Simulation summary

Compound, Space group, Functional, Result
C22H25NO5S, P1, r2SCAN+rVV10, zz component of the N electric-field-gradient tensor in its principal axis system -9.23 ×10²¹ V/m²; EFG asymmetry parameter η at the N site 0.29; magnitude of the N quadrupole coupling constant 4.56 MHz; highest-frequency N NQR line 3.75 MHz; zz component of the S electric-field-gradient tensor in its principal axis system 17.6 ×10²¹ V/m²; EFG asymmetry parameter η at the S site 0.89
Ag6PtCl12 (silver platinum chloride), R-3, r2SCAN+rVV10, zz component of the Ag electric-field-gradient tensor in its principal axis system 4.13 ×10²¹ V/m²; EFG asymmetry parameter η at the Ag site 0.77
Zr-Ni-Au-Zn compound Zr3NiAu2Zn3, P-62m, r2SCAN, zz component of the Zr electric-field-gradient tensor in its principal axis system 2.97 ×10²¹ V/m²; EFG asymmetry parameter η at the Zr site 0.64; magnitude of the Zr quadrupole coupling constant 12.6 MHz; highest-frequency Zr NQR line 3.54 MHz; zz component of the Ni electric-field-gradient tensor in its principal axis system 0.68 ×10²¹ V/m²; EFG asymmetry parameter η at the Ni site 0.00
CaCeCuS4, P21/m, r2SCAN, zz component of the Ca electric-field-gradient tensor in its principal axis system 0.83 ×10²¹ V/m²; EFG asymmetry parameter η at the Ca site 0.57; magnitude of the Ca quadrupole coupling constant 0.819 MHz; highest-frequency Ca NQR line 0.170 MHz; zz component of the Cu electric-field-gradient tensor in its principal axis system -4.25 ×10²¹ V/m²; EFG asymmetry parameter η at the Cu site 0.88
La-Zn-In-Al compound La2Zn3InAl4, P-4m2, r2SCAN, zz component of the La electric-field-gradient tensor in its principal axis system 5.70 ×10²¹ V/m²; EFG asymmetry parameter η at the La site 0.32; magnitude of the La quadrupole coupling constant 28.4 MHz; highest-frequency La NQR line 6.02 MHz; zz component of the In electric-field-gradient tensor in its principal axis system -9.15 ×10²¹ V/m²; EFG asymmetry parameter η at the In site 0.00
CaLa4Se5 (calcium lanthanum selenide), I4/m, r2SCAN+rVV10, zz component of the Ca electric-field-gradient tensor in its principal axis system 0.74 ×10²¹ V/m²; EFG asymmetry parameter η at the Ca site 0.00; magnitude of the Ca quadrupole coupling constant 0.734 MHz; highest-frequency Ca NQR line 0.157 MHz; zz component of the La electric-field-gradient tensor in its principal axis system 1.13 ×10²¹ V/m²; EFG asymmetry parameter η at the La site 0.40
Y2MnScS6 (yttrium manganese scandium sulfide), P21/c, r2SCAN, zz component of the Sc electric-field-gradient tensor in its principal axis system -3.81 ×10²¹ V/m²; EFG asymmetry parameter η at the Sc site 0.79; magnitude of the Sc quadrupole coupling constant 20.3 MHz; highest-frequency Sc NQR line 4.05 MHz
Cs2PbCu2Cl6 (cesium lead copper chloride), C2/m, r2SCAN+rVV10, zz component of the Cu electric-field-gradient tensor in its principal axis system 11.5 ×10²¹ V/m²; EFG asymmetry parameter η at the Cu site 0.01; magnitude of the Cu quadrupole coupling constant 61.2 MHz; highest-frequency Cu NQR line 30.6 MHz